Calculated properties

[r²SCAN] V2ZrC (Cmcm): E_f = -0.4 eV atom⁻¹